Calculated properties

Within DFT (PBEsol), Fe2Pt3Cu2 (C2/m) is found to have a D(E) averaged from about 0.2 eV below to about 0.2 eV above EF of 0.696 states/eV per atom, a DOS spin polarization near EF of -41.46 % and a maximum spin magnetic moment on a single atom of 2.833 μ_B.

Within vdW-DF2, TlCdCrCl6 (P312) (remark: doubtful: it includes the strain energy of another functional's geometry) is found to have a formation energy from the elements of -1.40 eV/atom.

Within WC, Y3AlO6 (R3) (remark: doubtful) is found to have a harmonic mean of the directional hole effective masses of 2.133 m₀.

Within r²SCAN+D3(BJ), C₂F₆Te (P2₁/m) (remark: doubtful: it includes the strain energy of another functional's geometry) is found to have a formation energy from the elements of -1.35 eV/atom.